First-principles data

crystal & case & theory & remark & result \\
\hline
dicobalt hexacarbonyl tert-butylacetylene adsorbed on bare CoSi2(111), ending in a Si-Co-Si trilayer & not dissociated, surface concentration 0.91E14 cm-2 & r2SCAN+rVV10 & - & smallest interatomic distance between non-bonded adsorbate H and surface Si atoms 2.77 angstrom; largest Co-C bond length change upon adsorption 0.011 angstrom; maximum change in Co–Co bond length upon adsorption 0.010 angstrom \\
HexSH adsorbed on amorphous SiO2 with 2.1 OSiMe3 and 2.1 OH per nm² & not dissociated, surface concentration 0.69E14 cm-2 & r2SCAN+rVV10 & one small patch, and a learned potential made the glass; the surface is metastable, as it has a lower form & smallest interatomic distance between non-bonded adsorbate H and surface Si atoms 2.89 angstrom \\
SiMe4 adsorbed on amorphous Si3N4 with 4.3 NH2 and 4.3 NH per nm² & not dissociated, surface concentration 0.86E14 cm-2 & r2SCAN+rVV10 & one small patch, and a learned potential made the glass; the surface is metastable, as it has a lower form & smallest interatomic distance between non-bonded adsorbate H and surface Si atoms 3.03 angstrom \\
dicobalt hexacarbonyl tert-butylacetylene adsorbed on Si(111), with one H on each top Si atom & not dissociated, surface concentration 0.87E14 cm-2 & r2SCAN+rVV10 & - & smallest interatomic distance between non-bonded adsorbate H and surface Si atoms 2.99 angstrom \\